Simulation summary

1. Ti2AsTe2 [No. 166]: r²SCAN+rVV10 shear modulus of elasticity 27.7 GPa, modulus of elasticity in tension 68.7 GPa, Poisson's ratio 0.24, D_calc 6.14 g/cm3, bulk modulus B 38.4 GPa, Ranganathan–Ostoja-Starzewski anisotropy index 2.0
2. Al3Ga2Ti3 [No. 47]: r²SCAN shear modulus of elasticity 84.6 GPa, modulus of elasticity in tension 205 GPa, Poisson's ratio 0.21, D_calc 4.85 g/cm3, bulk modulus B 119 GPa, Ranganathan–Ostoja-Starzewski anisotropy index 0.18
3. Co2YB6 [No. 71]: r²SCAN shear modulus of elasticity 150 GPa, modulus of elasticity in tension 373 GPa, Poisson's ratio 0.24, D_calc 5.72 g/cm3, bulk modulus B 240 GPa, Ranganathan–Ostoja-Starzewski anisotropy index 0.38
4. LaPbKBr6 [No. 163]: r²SCAN+rVV10 shear modulus of elasticity 4.7 GPa, modulus of elasticity in tension 12.9 GPa, Poisson's ratio 0.36, D_calc 4.16 g/cm3, bulk modulus B 14.5 GPa, Ranganathan–Ostoja-Starzewski anisotropy index 1.2